MgZnS2 in Pna21 by HSE06 → computed minimum direct band gap 4.03 eV, computed SOC-corrected band gap 4.01 eV
W$_2$MoTe$_2$Se$_4$ in P3m1 by r2SCAN+rVV10 → atomic volume 22.9 Å³ per atom
Y$_3$Al$_2$Sn$_2$ in Immm by r2SCAN → ε″ (interband, 0.5 eV) 26, ε″ (interband, 0.75 eV) 21, ε″ (interband, 1 eV) 14, ε″ (interband, 1.25 eV) 12, ε″ (interband, 1.5 eV) 14, ε″ (interband, 2 eV) 20
CaCuO2 in C2/m by r2SCAN+U → electric field gradient (EFG) V$_{zz}$ at calcium nuclei -3.06 ×10²¹ V/m², η of the EFG at Ca 0.74, abs(C$_Q$) for Ca 3.02 MHz, Ca NQR frequency ν$_{NQR}$ (highest line) 0.610 MHz, electric field gradient (EFG) V$_{zz}$ at copper nuclei -9.08 ×10²¹ V/m², η of the EFG at Cu 0.31
Au$_4$In$_3$Sb in Pmm2 by r2SCAN → N(E$_F$) 0.32 per eV per atom
Sr$_2$Pd$_3$In in R$\bar{3}$m by r2SCAN → ε″ (interband, 3 eV) 7.1, ε″ (interband, 5 eV) 4.9
Al3AsTe3 in Cm by r2SCAN+rVV10 → ΔE(VB1–VB2) 0.82 eV
Ni2In-type CaF2 in P63/mmc by HSE06 → computed minimum direct band gap 8.32 eV, computed SOC-corrected band gap 8.32 eV; vs experiment: CaF2 (Fm-3m): band gap = 12.5 eV; CaF2 (fluorite, Fm-3m): smallest direct gap = 11.7 eV (single crystal, Γ15-Γ1 interband transition, above exciton peak, reflection spectra)
Hf$_3$Ni$_2$Zn$_9$ in Immm by r2SCAN → N(E$_F$) 0.40 per eV per atom
SrAg2BiSb in P4/nmm by r2SCAN+rVV10 → Sr 4d projected DOS at the Fermi level (states/eV per Sr atom) 0.14, Ag 4d projected DOS at the Fermi level (states/eV per Ag atom) 0.059, Bi 6s projected DOS at the Fermi level (states/eV per Bi atom) 0.046, Bi 6p projected DOS at the Fermi level (states/eV per Bi atom) 0.45, Sb 5s projected DOS at the Fermi level (states/eV per Sb atom) 0.010, Sb 5p projected DOS at the Fermi level (states/eV per Sb atom) 0.37
MgIn$_5$ in P4/mmm by r2SCAN → bulk resistivity times mean free path along the axis where the product is largest 11.0 ×10⁻¹⁶ Ω m²
La$_2$NI$_3$ in C2/m by r2SCAN+rVV10 → conduction-band mass along the layers 1.3 m_0, electron effective mass m$_n$* (density of states) 1.4 m_0, electron effective density of states (Nc) at 300 K 4.1e+19 cm^-3, gap to the next-higher conduction band 1.11 eV, m$_h$* 3.0 m_0, m$_h$* (∥ layers) 2.2 m_0